Calculated properties

rev-vdW-DF2 gives solid Y(C5H4SiMe3)3 (C5H4SiMe3 has SMILES C[Si](C)(C)c1cc[cH-]c1) (crystal type: molecular, space group: Pbca, formula units per cell: 8) a mean Y-C bond length of 2.690 Å, a shortest intermolecular C-H contact of 2.69 Å, a shortest intermolecular H-H contact of 2.18 Å and a shortest intermolecular C-C contact of 3.47 Å.